| formula | system | method | remark | activation barrier (from the adsorbed state) [eV] |
|---|---|---|---|---|
| bare TiN(100) slab | reaction Ir(acac)3 → IrC5H7O2* + C5H7O2* + C5H7O2* (in which further bonds part too; Ir(acac)3 = tris(acetylacetonato)iridium), simulation cell cross-section 1.78 nm² | r²SCAN+rVV10 | this method missed its lab check on barriers; a structure isn't fully relaxed; the adsorbed molecule has a nearly broken bond | 0.28 |